## Sr2Pt6GaB (R-3m, #166)
r2SCAN meta-GGA results
absolute value of the nuclear quadrupole coupling constant of gallium: 48.9 MHz
position of the highest-frequency peak in the gallium NQR spectrum: 24.4 MHz
boron electric field gradient (V_zz): -0.18 ×10²¹ V/m²
η of the EFG at B: 0.00
absolute value of the nuclear quadrupole coupling constant of boron: 0.174 MHz
position of the highest-frequency peak in the boron NQR spectrum: 0.087 MHz